First-principles data

* amorphous InGaZnO4 generated with a cooling rate of 270 K/ps, O atom (bonded to 2 In and 1 Zn; to 3 In and 1 Zn without the defect; 2.74 Å from the defect) at an O vacancy (charge 0; the missing O was bonded to 2 In, 1 Ga and 1 Zn; nearest metals Ga at 1.5 Å, Zn at 2.2 Å, In at 2.3 Å, In at 2.8 Å and Ga at 3.3 Å): r2SCAN (remark: not checked against measurements; a learned potential made the glass; with the core hole its sign may differ) ΔEB(O 1s, initial state) with respect to the pristine-film O average -0.16 eV, initial-state ΔBE(O 1s) vs. the same atom without the defect 0.12 eV